Calculated properties

formula; space group; case; method; remark; result
monoclinic LiPO₂H₂; C2/m, #12; 2D slab, 1 monolayer; LDA; -; electron affinity 1.16 eV
rhombohedral CdInAlS₄; R3m, #160; 2D slab, 1 monolayer; PBE+D3(BJ); doubtful; electron affinity 4.11 eV
In2Ga3As5; C2; -; GGA-PBEsol; -; softest optical mode frequency at q = 0 (negative if unstable) 67.21 cm^-1
TiMo; Cmmm; -; LDA; -; cell volume per atom 15.1 A^3/atom
NaBeAs; P63/mmc; Fe substituting for Be, 1 in 8; LDA; doubtful: the moment doesn't fit the electron count, so bands are partly filled on this k-mesh; "total spin magnetic moment of the cell 3.556 μB; maximum spin magnetic moment on a single atom 2.747 μB"
rocksalt scandium monosulphide; Fm3̄m, #225; P substitutional on S, 1-in-16 replacement; GGA-PBEsol; -; DOS within ~0.4 eV of EF 0.492 states/eV per atom
orthorhombic Al₄P₃As; Amm2, #38; -; GGA-PBEsol; -; "reciprocal of the direction-averaged inverse hole effective mass 0.302 mₑ; frequency of the highest optical mode at Γ in the computed cell 426.4 cm^-1"
monoclinic Al₃AsP₂O₁₂; C2, #5; -; MACE-MPA-0 (machine-learned potential); -; cell volume per atom 14.3 A^3/atom
Ge4S2SeTe; Cm; -; PET-OMat-S (machine-learned potential); doubtful: it relaxed to a cell whose proportions differ from the given one's by over 8%; cell volume per atom 24.1 A^3/atom
tetragonal Ag₃Br₂I; I4/mmm, #139; (110) surface, slab thickness = 5.8 Å; GGA-PBEsol; -; "average nearest-neighbour interatomic distance 2.768 Å; slab thickness d between the centres of the outermost atoms 3.534 Å; shortest interatomic distance d_min 2.728 Å"
W3MoO12; Pmm2; V substituting for W (site 1 of 2), 1 in 6; LDA+U; -; "theoretical width of the largest electronic gap close to EF 0.531 eV; theoretical HOMO-LUMO energy gap ΔEHL 0.000 eV"
tetragonal Zr₃TiN₄; P4/mmm, #123; C substitutional on N (next to 1 Ti and 5 Zr), 1-in-16 replacement; r²SCAN; -; "lattice parameter a 3.205 Å; lattice parameter c 9.032 Å; average nearest-neighbor distance at the 6-coordinate dopant site 2.241 Å; relative change in mean atomic volume 0.556 %"
trigonal In₂GaAs₃; P3m1, #156; (112̄0) surface, slab thickness = 8.5 Å; LDA; -; electron affinity 4.19 eV
marcasite-type RuSb2; Pnnm; (010) surface, 13.3 Å film; GGA-PBEsol; -; work function 4.70 eV
L10 AuAg; P4/mmm, #123; (101) surface, slab thickness = 9.6 Å; GGA-PBE; -; DOS within ~0.2 eV of EF 0.303 states/eV per atom
orthorhombic Sn₃SiO₈; Cmmm, #65; neutral Li at an interstitial site, pure-element reservoirs, 24-atom supercell; GGA-PBEsol; -; E_form -0.69 eV